{"compound": "monoclinic HfO₂", "space_group": "P2₁/c", "system": "pair made of N substituting for O and N substituting for O, charge +3, at a 3-fold site of O, C1 symmetry, atom: the other of the defect's two N, with 1 N and 3 Hf as neighbours", "method": "r²SCAN", "single-atom spring constant k_max along the stiffest direction with all other atoms clamped [eV/Å²]": 92.0, "second-largest eigenvalue of the single-atom Hessian (all other atoms frozen) [eV/Å²]": 7.36, "on-site force constant along the softest direction (all other atoms fixed) [eV/Å²]": 6.06}
{"compound": "the gas-phase ion-pair formation e⁻ + AsOI2 → AsI2⁺ + O⁻ + e⁻", "method": "r²SCAN-D4//ωB97X-D3(BJ)", "remark": "not checked against measurements", "minimum energy thermochemically required for the reaction at 0 K [eV]": 10.19}
{"compound": "the gas-phase reaction AlH(CH3)F → AlH(CH3) + F", "method": "RPBE//PBE0-D3(BJ)", "remark": "not checked against measurements", "reaction enthalpy ΔrH at T = 298 K [kJ mol⁻¹]": 634.0}
{"compound": "low-density a-InGaZnO₄ (ρ = 5.24 g/cm³)", "system": "O atom (bonded to 4 Zn; 3.85 Å from the defect) at interstitial H (charge +1; as a hydroxyl; nearest metals Ga at 2.4 Å, Zn at 2.5 Å, In at 2.9 Å, Zn at 2.9 Å and Zn at 3.0 Å)", "method": "LAK on r²SCAN geometries", "remark": "such values missed their lab check; a learned potential made the glass; includes a lasting rearrangement of the glass", "¹⁷O quadrupolar coupling constant C_Q [MHz]": 1.26}
{"compound": "gaseous ZrF2Cl⁻", "system": "anion of: chlorodifluorozirconium", "method": "ωB97M-V//ωB97X-D3(BJ)", "2S+1 (ground state)": 1}
{"compound": "non-crystalline Ga₂O₃", "system": "O atom (bonded to 3 Ga; 2.90 Å from the defect) at an O vacancy holding one H (charge -1; as H on metal; the missing O was bonded to 3 Ga; nearest metals Ga at 1.3 Å, Ga at 1.6 Å, Ga at 2.6 Å, Ga at 3.5 Å and Ga at 3.5 Å)", "method": "HSE06 on r²SCAN geometries", "remark": "such values missed their lab check; a learned potential made the glass; metals trap two of the electrons, and in HSE06 such forms are almost never as stable as charge +1", "¹⁷O quadrupolar coupling constant C_Q [MHz]": 5.37}
{"compound": "amorphous Hf2Si2O5N2", "system": "reaction Hf-N + NH3 → Hf-NH2 + H-N of one molecule with one Hf-N bond, at one 2.33 Å bond picked as typical, with the attacked Hf bonded to 6 O and 1 N, and the leaving N to 1 Si and 3 Hf at angles of 90°, 101° and 114° to the bond", "method": "r²SCAN+rVV10", "remark": "not checked against measurements; a learned potential made the glass; other bonds change too; the search is unsure in glasses with a metal; includes a lasting rearrangement of the glass", "E(pre-reaction complex) − E(empty glass) − E(free molecule) [eV]": 0.49}
{"compound": "RhSi", "space_group": "P2₁3", "method": "RPBE", "remark": "not checked against measurements", "E_f(Schottky) per formula unit, defects at infinite separation [eV]": 2.04, "formation energy of a well-separated antisite pair [eV]": 5.26, "Rh Frenkel defect formation energy per pair, non-interacting limit [eV]": 4.76, "Si Frenkel defect formation energy per pair, non-interacting limit [eV]": 6.08}
{"compound": "AlCl₃ on a fluorinated rutile GeO₂(110) slab with 5.6 terminal and 5.6 bridging F per square nanometre", "system": "coverage 0.93 per nm², reacted: split into AlFCl2 (with F from the surface, on F) and Cl (on Ge), 1 Al-Cl bond opened", "method": "RPBE-D3//r²SCAN+rVV10", "remark": "not checked against measurements; depends on the slab's thickness; counts from the monomer, though the vapour can be largely dimers; other products may be lower", "reactive adsorption energy from the gas (negative if exothermic) [eV]": -0.78}
{"compound": "amorphous SiO₂ surface bearing 4.1 OH groups per nm²", "system": "RuO4 adsorbed on a full inhibitor layer of methanesulfonic acid (bound by MeSO3H + OH* → CH3SO3* + H2O; 3.4 per nm²), 1.45 nm² supercell", "method": "r²SCAN+rVV10", "remark": "not checked against measurements; one patch of a glass that a learned potential made; the slab has a lower form", "E_ads of the molecule (negative = bound) [eV]": -0.56}
{"compound": "Al(100) slab, initially bare, with F surface coverage of 18.9 atoms per square nanometre", "system": "1.27 nm² surface cell", "method": "rev-vdW-DF2//r²SCAN+rVV10", "remark": "a rebuilt layer, which a real surface needn't reach; r2SCAN+rVV10 missed its lab check on level shifts", "WF [eV]": 4.88, "ΔΦ relative to the unmodified surface [eV]": 0.44}
{"compound": "gas-phase reaction In(NEt2)3 + NH3 → In(NH2)(NEt2)2 + HNEt2", "method": "transition-state theory on PBE0-D3(BJ)", "remark": "not checked against measurements; the saddle lies below the separated products; the reactants first form a complex; the barrier from the reactants' complex may be much higher", "base-10 logarithm of the per-molecule reaction rate in s⁻¹ at 200 °C and p(co-reactant) = 100 Pa": 4.7, "base-10 logarithm of the per-molecule reaction rate in s⁻¹ at 300 °C and p(co-reactant) = 100 Pa": 4.1, "base-10 logarithm of the per-molecule reaction rate in s⁻¹ at 400 °C and p(co-reactant) = 100 Pa": 3.8}